Simulation summary

At the AM05 level, cobalt zinc silicide (CoZnSi) (P2₁/m) shows an energy of formation of -0.3 eV/atom.

According to r2SCAN, barium magnesium gallium silicide (BaMg₄Ga₂Si) (P4/mmm) has an energy of formation of -0.3 eV/atom.

According to PBEsol, TaVMoCu (F-43m) has an energy of formation of 0.1 eV/atom.

According to PET-OMAD-S (machine-learned potential), AsGePZn (R3m) has an energy of formation of -0.1 eV/atom.

According to r2SCAN, Au₄Bi₂PSb (I-4) has an energy of formation of 0.1 eV/atom.

At the r²SCAN+rVV10 level, the Zr-Ti-Cu compound Zr₂TiCu (P4/mmm) shows an energy of formation of -0.1 eV/atom.

At the PBEsol level, Sr3PN (Cm) shows an energy of formation of -0.7 eV/atom.

According to optB88-vdW, C₂Ge₅PbSi₆ (R3m) (remark: doubtful: it includes the strain energy of another functional's geometry) has an energy of formation of 0.3 eV/atom.

According to LDA, HKNaP (P3m1) has an energy of formation of -0.4 eV/atom.

At the r²SCAN+D3(BJ)-ATM level, cesium scandium indium telluride (Cs₂ScInTe₄) (C2) shows an energy of formation of -1.2 eV/atom.

At the MS2 level, ordered Hf₀.₅Zr₀.₅B₂ (Pmmm) ((1,1) superlattice) (remark: doubtful: it includes the strain energy of another functional's geometry) shows an energy of formation of -1.0 eV/atom.

According to HSE06+D3(BJ), BrCa₂CdI₅ (Cm) has an energy of formation of -1.8 eV/atom.

At the MS-PBEl level, GeNSc₂ (P6₃/mmc) shows an energy of formation of -1.3 eV/atom.

At the SCAN+rVV10 level, ordered MnIn₀.₅Ga₀.₅ (P4/mmm) (remark: doubtful) shows an energy of formation of -0.1 eV/atom.

At the r2SCAN level, Pt4Cd (R-3m) shows an energy of formation of -0.1 eV/atom.

According to r2SCAN, Na₃S₂Se₂V (Fmm2) has an energy of formation of -1.2 eV/atom.

At the SevenNet-l3i5 (machine-learned potential) level, yttrium molybdenum germanide (YMoGe) (P4/nmm) shows an energy of formation of -0.6 eV/atom.

According to r²SCAN+D3(BJ), hafnium selenide (HfSe₃) (P2₁/m) has an energy of formation of -1.2 eV/atom.

At the LDA level, Si4Ge3Sn (P3m1) shows an energy of formation of 0.1 eV/atom.

According to HSE06, lanthanum iridium telluride (La₂IrTe) (R-3m) has an energy of formation of -1.3 eV/atom.

At the vdW-DF-cx level, rubidium tin indium bromide (RbSnInBr₆) (P312) shows an energy of formation of -1.4 eV/atom.

According to SCAN, the Ni-Ga-Al compound Ni₃Ga₂Al (P4/mmm) has an energy of formation of -0.5 eV/atom.

According to HSE06+D3(BJ), S₇SeTa₂W₂ (P3m1) has an energy of formation of -1.1 eV/atom.

According to PET-MAD-S 1.6 (machine-learned potential), RbLaSTe (R3m) has an energy of formation of -2.0 eV/atom.